Computed values

## Ca3 Cd1 (Pm-3m, no. 221)
DFT (LDA) results
remark: doubtful
average Fermi velocity: 2.752 10⁵ m/s